methyl-terminated amorphous SiO₂ with residual OH (2.8 Si-CH₃ and 1.4 OH per nm²), a model of SiOCH, tetrakis(dimethylamido)titanium adsorbed, supercell area 1.45 nm², p_gas = 10 Pa
functional: transition-state theory on rev-vdW-DF2//r2SCAN+rVV10
remark: not checked against measurements; one patch of a glass that a learned potential made; the slab may have a lower form
log10 of the equilibrium fractional coverage by the intact molecule at 250 °C, ignoring reactions: -7.7